When Sn replacing Ga complexed with Mg replacing Ga in monoclinic gallium oxide (charge +1, spin 1/2, on the Ga site with 6 O at a mean 2.00 Å and the Ga site with 6 O at a mean 2.00 Å, about C1 symmetry, nucleus: O with 2 Ga at 1.92 to 2.09 Å and 1 Mg at 2.12 Å, with the most spin) is calculated with HSE06, the PAW-sphere p spin population of the atom is 0.694 electrons.
We ran HSE06 on Zn replacing Al complexed with Ge replacing Al in corundum (alumina) (charge +1, spin 1/2, about C1 symmetry, nucleus: O with 3 Al at 1.86 to 1.95 Å and 1 Zn at 1.92 Å, 3.93 Å from the atom with the most spin) and found that its PAW-sphere p spin population of the atom is 0.147 electrons.